First-principles data

CsCuBr₂I (I4/mmm, No. 139)
functional: PBEsol+DMFT
calculated bandgap: 0.4 eV

barium iridium lead oxide BaIrPbO₆ (P312, No. 149)
functional: TM
calculated bandgap: 0.0 eV

calcium tin fluoride Ca₃SnF₂ (Cmcm, No. 63)
functional: N12-SX
calculated bandgap: 1.3 eV

titanium platinum germanide TiPtGe (P4/nmm, No. 129), +2.25% biaxial strain in the (001) plane
functional: HSE06 hybrid DFT
calculated bandgap: 0.0 eV

Ti₂SiPTe₂ (P-4m2, No. 115)
functional: HSE06+D3(BJ)
calculated bandgap: 0.0 eV

Ga₃AlN₃P (Ima2, No. 46)
functional: GGA-PBEsol
calculated bandgap: 0.0 eV

UAu₂ intermetallic (P6/mmm, No. 191)
functional: PBEsol+SOC
remark: not the ground state
calculated bandgap: 0.0 eV

Hf3Nb2N5 (C2/m)
functional: LAK
calculated bandgap: 0.0 eV

C₂H₆Br₂SSe (P2₁/c, No. 14)
functional: GW (G₀W₀@r2SCAN)
calculated bandgap: 4.2 eV

C₁₂H₁₈Cd₂Cl₄N₆S₂ (P-1, No. 2)
functional: DFT-LDA
calculated bandgap: 3.0 eV

lanthanum indium mercury telluride LaInHgTe₃ (Cmcm, No. 63)
functional: r2SCAN meta-GGA
calculated bandgap: 1.1 eV

SiTe (C2), +0.5% uniaxial strain along [100]
functional: HISS
calculated bandgap: 1.0 eV
experiment: unstrained SiTe (amorphous): optical gap = 1.24 eV (mobility edge to mobility edge transition, pump-probe reflectivity)